We ran r2SCAN+rVV10 on a gain peak (mostly the C-C stretch of CH3 bonded to C) in the infrared difference spectrum (after less before, reacting groups only, field normal to the surface, 20 cm-1 line width) of the step Hf(NEtMe)4 → Hf(NEtMe)3* + NEtMe* on bare Si(100), with buckled dimers (p(2×2)) (1.2 nm² cell) (remark: not checked against measurements; the product may have lower forms) and found that its per-cell gain in infrared absorption intensity, given as that of one equally tall line is 6.1 km/mol.

When a gain peak (mostly the O-H stretch of hydrogen-bonded OH bonded to Si) in the infrared difference spectrum (after less before, reacting groups only, field normal to the surface, 20 cm-1 line width) of the step Hf-O-H* + Zr(NMe2)4 → Hf-O-Zr(NMe2)3* + HNMe2 (earlier: HfCl4 binds at O-H and loses Cl as HCl, then H2O replaces the grafted group's Cl with OH, releasing HCl (three times)) on α-cristobalite SiO2(101) with 4.9 single silanols per nm² (1.6 nm² cell) is calculated with r2SCAN+rVV10 (remark: not checked against measurements; the product may have lower forms), the per-cell gain in infrared absorption intensity, given as that of one equally tall line is 1300 km/mol.

We ran r2SCAN+rVV10 on a gain peak (mostly the O-H stretch of OH bonded to Al and Hf) in the infrared difference spectrum (after less before, reacting groups only, field normal to the surface, 20 cm-1 line width) of the step O-H* + AlMe3 → O-AlMe2* + CH4 on hydroxylated monoclinic HfO2(-111), with 2.3 terminal OH and 2.3 bridging OH per nm² (1.3 nm² cell) (remark: not checked against measurements; the product may have lower forms) and found that its per-cell gain in infrared absorption intensity, given as that of one equally tall line is 1.6 km/mol.

When a gain peak (mostly the O-H stretch of OH bonded to Mo and two Zr) in the infrared difference spectrum (after less before, reacting groups only, field normal to the surface, 20 cm-1 line width) of the step O-H* + MoO2Cl2 → O-MoO2Cl* + HCl on hydroxylated m-ZrO2(001) with 7.5 bridging OH/nm² (1.1 nm² surface cell) is calculated with r2SCAN+rVV10 (remark: not checked against measurements; the product may have lower forms), the per-cell gain in infrared absorption intensity, given as that of one equally tall line is 8.2 km/mol.

When a gain peak (mostly the rock of CH3 bonded to N; the higher in wavenumber of 2 such) in the infrared difference spectrum (after less before, reacting groups only, field normal to the surface, 20 cm-1 line width) of the step Hf(NMe2)4 → Hf(NMe2)3* + NMe2* on adsorbate-free Ir(111) (1.0 nm² surface cell) is calculated with r2SCAN+rVV10 (remark: not checked against measurements; the product may have lower forms), the per-cell gain in infrared absorption intensity, given as that of one equally tall line is 10 km/mol.

We ran r2SCAN+rVV10 on a gain peak (mostly the antisymmetric C-H stretch of CH3 bonded to Si; the lower in wavenumber of 2 such) in the infrared difference spectrum (after less before, reacting groups only, field normal to the surface, 20 cm-1 line width) of the step O-H* + SiMe3(NMe2) → O-SiMe3* + HNMe2 on hydroxylated (1-102) face of α-Al2O3 with 4.1 singly coordinated and 4.1 multiply coordinated OH groups per nm² (1.2 nm² surface cell) (remark: not checked against measurements; the product may have lower forms) and found that its per-cell gain in infrared absorption intensity, given as that of one equally tall line is 4.5 km/mol.

When a gain peak (mostly the O-H stretch of hydrogen-bonded OH bonded to two Zn) in the infrared difference spectrum (after less before, reacting groups only, field normal to the surface, 20 cm-1 line width) of the step O-HfCl3* + H2O → O-HfCl2(OH)* + HCl (earlier: HfCl4 binds at O-H and loses Cl as HCl) on amorphous InGaZnO4 surface carrying 6.9 × 10¹⁴ OH/cm² (1.2 nm² surface cell) is calculated with r2SCAN+rVV10 (remark: not checked against measurements; one small patch, and a learned potential made the glass; other bonds also changed, which the equation doesn't show; the product may have lower forms), the per-cell gain in infrared absorption intensity, given as that of one equally tall line is 29 km/mol.

When a gain peak (mostly the C-O stretch of CO bonded to three Rh) in the infrared difference spectrum (after less before, reacting groups only, field normal to the surface, 20 cm-1 line width) of the step Ni(CO)4 → Ni(CO)3* + CO* on adsorbate-free Rh(111) (1.0 nm² surface cell) is calculated with r2SCAN+rVV10 (remark: not checked against measurements; the product may have lower forms), the per-cell gain in infrared absorption intensity, given as that of one equally tall line is 41 km/mol.

We ran r2SCAN+rVV10 on a gain peak (mostly the C-H stretch of CH3 bonded to In and Mo) in the infrared difference spectrum (after less before, reacting groups only, field normal to the surface, 20 cm-1 line width) of the step InMe3 → InMe2* + Me* on adsorbate-free Mo(110) (1.1 nm² surface cell) (remark: not checked against measurements; the product may have lower forms) and found that its per-cell gain in infrared absorption intensity, given as that of one equally tall line is 3.7 km/mol.

When a gain peak (mostly the umbrella of CH3 bonded to N) in the infrared difference spectrum (after less before, reacting groups only, field normal to the surface, 20 cm-1 line width) of the step Ge-H* + SiMe3(NMe2) → Ge-NMe2* + SiHMe3 on H/Ge(100)-(2×1) at 1 ML coverage (one H on each dimerized Ge) (1.3 nm² surface cell) is calculated with r2SCAN+rVV10 (remark: not checked against measurements; the product may have lower forms), the per-cell gain in infrared absorption intensity, given as that of one equally tall line is 2.0 km/mol.